crystal  theory  nearest-neighbour Ti_ads–Si_surf distance [Å]  shortest adsorbate-surface Ti-Ti bond length [Å]  nearest-neighbour C_ads–Si_surf distance [Å]  intramolecular Ti–C bond length of the adsorbed species [Å]  maximum C–H bond distance in the adsorbate [Å]  intramolecular Ti–Cl bond length of the adsorbed species [Å]
Ti(CH3)Cl adsorbed on Si-terminated C54-TiSi2(111)  rev-vdW-DF2  2.57  2.76  2.02  2.43  1.11  2.25